We ran r²SCAN on a tetragonal BaCuPdSb2(100) slab (P4/nmm, #129) (9.3 Å thick film) and found that its γ_surf is 0.68 J/m2. We ran MS-B86bl on I_S (next to 3 Zr) in trigonal ordered Hf0.5Zr0.5S0.5Se1.5 (P3m1, #156) (1 out of 6) (remark: doubtful: the moment doesn't fit the electron count, so bands are partly filled on this k-mesh) and found that its total spin moment per cell is 0.601 μ_B and its largest local magnetic moment (spin contribution) is 0.112 μ_B. We ran PBEsol on a hexagonal SrZn2(10-10) slab (P63/mmc, #194) (5.0 Å thick film) and found that its γ_surf is 0.59 J/m2. We ran PBEsol on a tetragonal AlPd2Y3(101) slab (P4/mmm, #123) (9.9 Å thick film) and found that its γ_surf is 1.52 J/m2. We ran PET-OMat-S (machine-learned potential) on tetragonal Al7Cu3Ru4 (P4/mmm, #123) and found that its Voigt–Reuss–Hill shear modulus is 89.13 GPa, its E_Hill is 224.8 GPa, its elastic modulus C11 is 254.3 GPa, its elastic modulus C12 is 118.0 GPa, its elastic modulus C13 is 101.0 GPa and its elastic modulus C33 is 263.7 GPa. When rhombohedral CuIn4Pt2 (R-3m, #166) is calculated with HSEsol, the calculated band gap is 0.00 eV. When Ge substituting for C (next to 6 Ti) in HfTiGaC (P-3m1) (1 in 8) is calculated with r2SCAN+D3(BJ)-ATM, the DOS near EF (about ±0.4 eV) is 0.359 states/eV per atom. When a tetragonal AgTbTe2(100) slab (P-421m, #113) (3.5 Å thick film) is calculated with PBEsol (remark: not the ground state), the work function Φ is 5.00 eV. We ran r²SCAN on a monoclinic Bi3S3Se(010) slab (P21/m, #11) (9.6 Å thick film) and found that its DOS near EF (about ±0.2 eV) is 0.229 states/eV per atom. We ran sX-LDA on the (100) surface of BaAg2HfSe4 (I222) (10.0 Å film) and found that its EA is 5.00 eV. We ran PBEsol on cubic CoCu4Hf4Ir3Sc4 (P-43m, #215) and found that its calculated band gap is 0.00 eV. We ran PET-OMat-S (machine-learned potential) on neutral V_Nb (14-fold site) in trigonal ordered Ta0.5Nb0.5W1.75Mo0.25 (P3m1, #156) (36-atom simulation cell, with respect to the elemental phases) and found that its ΔEf is 4.21 eV.